- rutile-type ZnF2: PBE electron effective mass 0.43 m_e
- rock-salt PbSe (Fm-3m, No. 225), +1.6% uniaxial strain along [110]: PBEsol strain-induced change in total energy 1.257 meV/atom, tension-positive uniaxial stress 0.905 GPa